Simulation summary

1. α-aluminum(III) oxide [R-3c, rhombohedral], H-vacancy pair (H_{i}–V_{O}), charge 0, spin 1/2, about C1 symmetry, nucleus: O with 4 Al at 1.82 to 2.00 Å, 4.52 Å from the atom with the most spin: HSE06 (remark: this charge is never the stable one) principal component of A(¹⁷O) with the smallest absolute value -39.0 MHz, ¹⁷O A-tensor eigenvalue of intermediate magnitude -39.1 MHz, ¹⁷O HFC principal value A_ii (greatest in magnitude) -51.6 MHz, core-polarization contribution to the ¹⁷O isotropic hyperfine coupling constant 2.62 MHz
2. monoclinic hafnium(IV) oxide, Si-C pair (Si_{Hf}–C_{O}), charge +3, spin 1/2, on the O site with 3 Hf at a mean 2.08 Å, about C1 symmetry, nucleus: O with 1 Si at 1.75 Å and 3 Hf at 2.20 to 2.42 Å, 2.62 Å from the atom with the most spin: HSE06 principal component of A(¹⁷O) with the smallest absolute value -4.75 MHz, ¹⁷O A-tensor eigenvalue of intermediate magnitude -4.83 MHz, ¹⁷O HFC principal value A_ii (greatest in magnitude) -13.4 MHz, core-polarization contribution to the ¹⁷O isotropic hyperfine coupling constant 2.03 MHz